DFT results

Task: estimate the DFT-r2SCAN result for tetragonal Mg5ScCa4 (space group P4/mmm, tetragonal).
Answer: modulus of rigidity (G) 17.9 GPa, Young's modulus (Y) 44.7 GPa, Poisson ratio 0.25, density 1.84 g cm⁻³, bulk modulus 29.9 GPa and universal anisotropy index A^U 3.2

Task: estimate the DFT-r2SCAN result for rhombohedral IrInSe3 (space group R-3, rhombohedral).
Answer: conduction-band effective mass parallel to the ab plane 0.42 m0 and m_e*[001] 0.46 m0

Q: What does DFT-r2SCAN give for cubic Pd20Sr3Si6 (space group Fm-3m, cubic)?
A: The computed E_gap is 0.00 eV.

Task: estimate the DFT-r2SCAN result for La11Fe4Ge6 (space group C2/m).
Answer: shortest Fe–Fe bond length 2.41 Å, Fe–Ge nearest-neighbor distance 2.62 Å, La–Fe nearest-neighbor distance 2.98 Å and La–Ge nearest-neighbor distance 3.13 Å

Task: estimate the DFT-r2SCAN result for tetragonal Au3PdLa2As4 (space group P-4m2, tetragonal).
Answer: n(La 5d) per atom summed over filled states 2.0, occupied La 5d band center relative to the Fermi level -3.09 eV, n(La 4f) per atom summed over filled states 0.2, occupied La 4f band center relative to the Fermi level -1.72 eV, n(Pd 4d) per atom summed over filled states 9.2 and occupied Pd 4d band center relative to the Fermi level -3.01 eV

Q: What does DFT-r2SCAN give for cubic AlZnMgLa (space group F-43m, cubic)?
A: The reflectance at 450 nm is 65 %, the reflectance at 550 nm is 61 %, the reflectance at 633 nm is 58 % and the reflectance at 650 nm is 59 %.

Task: estimate the r2SCAN+rVV10 result for monoclinic MnSbTe (space group P21/c, monoclinic).
Answer: PDOS(E_F) of manganese 3d orbitals per eV per atom of Mn 0.15, PDOS(E_F) of antimony 5s orbitals per eV per atom of Sb 0.015, PDOS(E_F) of antimony 5p orbitals per eV per atom of Sb 0.36, PDOS(E_F) of tellurium 5s orbitals per eV per atom of Te 0.012 and PDOS(E_F) of tellurium 5p orbitals per eV per atom of Te 0.17

Task: estimate the r2SCAN+U result for monoclinic NiSe2O5 (space group C2/c, monoclinic).
Answer: average spin moment per Ni atom including induced moments 2 Bohr magnetons